DFT results

| Formula | Space group | Theory | Result |
|---|---|---|---|
| Ti2Zn2Ga | Cmmm | r²SCAN | principal EFG component V<sub>zz</sub> at the Ti site 2.43 ×10²¹ V/m²; η of the EFG at Ti 0.01; Ti NQCC (absolute value) 14.5 MHz; frequency of the uppermost Ti NQR line 3.10 MHz; principal EFG component V<sub>zz</sub> at the Zn site 3.79 ×10²¹ V/m²; η of the EFG at Zn 0.87 |
| CoNi<sub>3</sub>Rh<sub>3</sub> | P6<sub>3</sub>/m | r²SCAN | principal EFG component V<sub>zz</sub> at the Co site -0.55 ×10²¹ V/m²; η of the EFG at Co 0.00; Co NQCC (absolute value) 5.55 MHz; frequency of the uppermost Co NQR line 1.19 MHz; principal EFG component V<sub>zz</sub> at the Ni site 1.39 ×10²¹ V/m²; η of the EFG at Ni 0.75 |
| Cu<sub>2</sub>MoO<sub>4</sub> | Fddd | r²SCAN | principal EFG component V<sub>zz</sub> at the Cu site -7.46 ×10²¹ V/m²; η of the EFG at Cu 0.17; Cu NQCC (absolute value) 39.7 MHz; frequency of the uppermost Cu NQR line 20.0 MHz; principal EFG component V<sub>zz</sub> at the Mo site -1.15 ×10²¹ V/m²; η of the EFG at Mo 0.28 |
| Pb(SeO<sub>3</sub>)<sub>2</sub> | P2<sub>1</sub>/c | r²SCAN | principal EFG component V<sub>zz</sub> at the Pb site -6.29 ×10²¹ V/m²; η of the EFG at Pb 0.51; principal EFG component V<sub>zz</sub> at the Se site -35.1 ×10²¹ V/m²; η of the EFG at Se 0.08 |